We ran rev-vdW-DF2 on atomic Cl coadsorbed with 9.9 preadsorbed AlCl per nm² on Rh(111) (1.01 nm² cell) (remark: this method missed its lab check on clean surfaces; the layer rearranges into a higher form than its reference, and a lower one may exist) and found that its energy of adsorption (negative = exothermic) is -1.66 eV and its change in adsorption energy relative to the clean surface (positive = weaker binding) is 1.95 eV.
When SiH4 on Mo(110) with 6.2 preadsorbed I atoms per nm² (1.12 nm² cell) is calculated with rev-vdW-DF2 (remark: this method missed its lab check on clean surfaces; the layer rearranges into a higher form than its reference, and a lower one may exist; it may split as it lands), the energy of adsorption (negative = exothermic) is -0.37 eV.
When Ru(EtCp)(dmpd) adsorbed on Ru(10-15) precovered with 1.2 dmpd per nm² (1.69 nm² cell, dmpd: 2,4-dimethylpentadienyl) is calculated with RPBE//rev-vdW-DF2 (remark: the same calculation in rev-vdW-DF2 missed its lab check on clean surfaces), the energy of adsorption (negative = exothermic) is 1.90 eV and the change in adsorption energy relative to the clean surface (positive = weaker binding) is 3.44 eV.
When HCHO on Ir(111) with 2.5 Me-amd nm⁻² preadsorbed (1.61 nm² cell, Me-amd: N,N'-dimethylacetamidinate) is calculated with r2SCAN+rVV10//rev-vdW-DF2 (remark: the same calculation in rev-vdW-DF2 missed its lab check on clean surfaces), the energy of adsorption (negative = exothermic) is -1.33 eV.
When Ni(EtCp)2 adsorbed on Al/Ni-terminated NiAl(110) precovered with 7.3 CH3 per nm² (1.64 nm² cell) is calculated with RPBE//rev-vdW-DF2 (remark: the same calculation in rev-vdW-DF2 missed its lab check on clean surfaces), the energy of adsorption (negative = exothermic) is 0.57 eV and the change in adsorption energy relative to the clean surface (positive = weaker binding) is 0.39 eV.
We ran RPBE-D3//r2SCAN+rVV10 on H2 adsorbed on Si(111), with one CH3 on each top Si atom (coverage 0.87 per nm², intact) (remark: not checked against measurements) and found that its adsorption energy, defined as E(adsorbate/surface) − E(surface) − E(free adsorbate) is -0.05 eV.